First-principles data

## one H substituting for O in amorphous InGaZnO4, q = +1, H–In = 1.78 and 2.31 Å, nearest O at 2.51 Å from H
r2SCAN meta-GGA results
remark: a learned potential made the glass; this method's wavenumbers just missed their lab check
highest harmonic vibrational frequency of H: 1607 1/cm
Bader net charge on hydrogen: -0.41 e